compound; space group; case; method; thermoelectric power at 900 K and a carrier density of 1e+18 cm⁻³ [uV/K]; thermoelectric power at 900 K and a carrier density of 1e+19 cm⁻³ [uV/K]; thermoelectric power at 900 K and a carrier density of 1e+20 cm⁻³ [uV/K]; thermoelectric power at 900 K and a carrier density of 1e+21 cm⁻³ [uV/K]
Ba3Hf2S7; I4/mmm; holes; HSE06+SOC; 769; 573; 378; 198